Computed values

tetragonal CuAl8 (I4/mmm, no. 139), (110) surface, slab thickness = 11.9 Å by DFT-HSE06 (remark: doubtful: it includes the strain energy of another functional's geometry) → surface energy 1.03 J m⁻²
tetragonal Cr5Ir (P4/mmm, no. 123), (110) surface, slab thickness = 8.0 Å by SOGGA (remark: doubtful: it includes the strain energy of another functional's geometry) → surface energy 3.47 J m⁻²
tetragonal BaCdBiF (P4/nmm, no. 129), (100) surface, slab thickness = 9.3 Å by r²SCAN+D3(BJ) → surface energy 0.65 J m⁻²
PdAuSn (I4mm), (110) surface, 10.0 Å film by DFT-r2SCAN → surface energy 0.53 J m⁻²
trigonal CsHgBiF6 (P312, no. 149), (11-20) surface, slab thickness = 12.5 Å by DFT-r2SCAN → surface energy 0.14 J m⁻²
tetragonal Ca4ZnO5 (I4, no. 79), (110) surface, slab thickness = 10.4 Å by rigid-ion Morse (force field) → surface energy 1.27 J m⁻²
monoclinic Mg7Zn2Al2 (C2/m, no. 12), (100) surface, slab thickness = 10.6 Å by DFT-HSE06 (remark: doubtful: it includes the strain energy of another functional's geometry) → surface energy 0.81 J m⁻²
TiPtAuCu (I-4m2), (100) surface, 9.7 Å film by EAM (force field) → surface energy 1.59 J m⁻²
monoclinic Au3In2Sn (P21/m, no. 11), (010) surface, slab thickness = 5.8 Å by DFT-r2SCAN (remark: doubtful: it includes the strain energy of another functional's geometry) → surface energy 0.60 J m⁻²
trigonal InAuSb2 (P3m1, no. 156), (11-20) surface, slab thickness = 6.4 Å by SevenNet-l3i5 (machine-learned potential) → surface energy 0.18 J m⁻²
orthorhombic FeB (Cmcm, no. 63), (100) surface, slab thickness = 5.7 Å by DFT-r2SCAN (remark: doubtful: it includes the strain energy of another functional's geometry) → surface energy 3.13 J m⁻²
monoclinic NaLiZnSe2 (C2/m, no. 12), (110) surface, slab thickness = 7.6 Å by DFT-r2SCAN → surface energy 0.55 J m⁻²